Simulation summary

cubic manganese cobalt rhodium antimonide MnCoRhSb [F-43m, cubic] | r²SCAN | log moment slope with log volume: 0.16 | hydrostatic bulk modulus: 172 GPa
V4Fe2N [Fd-3m] | r²SCAN | log moment slope with log volume: 2.46 | hydrostatic bulk modulus: 200 GPa
tetragonal iron aluminum oxide FeAlO<sub>4</sub> [I4<sub>1</sub>md, tetragonal] | r2SCAN+U | log moment slope with log volume: 1.40 | hydrostatic bulk modulus: 179 GPa
NbVCo2 [P4/mmm] | r²SCAN | log moment slope with log volume: 0.62 | hydrostatic bulk modulus: 198 GPa
orthorhombic molybdenum chromium boride MoCr<sub>3</sub>B<sub>4</sub> [Imm2, orthorhombic] | r²SCAN | log moment slope with log volume: 5.76 | hydrostatic bulk modulus: 268 GPa
monoclinic lanthanum nickel carbide La<sub>8</sub>Ni<sub>2</sub>C [C2/m, monoclinic] | r²SCAN | log moment slope with log volume: 3.74 | hydrostatic bulk modulus: 21.0 GPa
tetragonal VFePt<sub>6</sub> intermetallic [P4/mmm, tetragonal] | r²SCAN | log moment slope with log volume: 0.46 | hydrostatic bulk modulus: 253 GPa
tetragonal Ni<sub>2</sub>Pd<sub>9</sub>Ag intermetallic [P4/mmm, tetragonal] | r²SCAN | log moment slope with log volume: 1.04 | hydrostatic bulk modulus: 170 GPa